Calculated properties

tetragonal TaRu2RhAl2 [P4mm] was studied in DFT (PBEsol) (remark: doubtful), where its ρλ along the c-axis equals 58.65 10⁻¹⁶ Ω m².
NbNiGe [F-43m] was studied in DFT (PBEsol), where its mean density of states in a window of roughly ±0.2 eV centred on E_F equals 0.984 states/eV per atom, its average Fermi velocity equals 2.946 10⁵ m/s, its polycrystalline shear modulus in the Voigt-Reuss-Hill approximation equals 72.49 GPa, its polycrystalline Young's modulus (Hill) equals 191.8 GPa, its C11 equals 270.6 GPa and its C12 equals 135.7 GPa.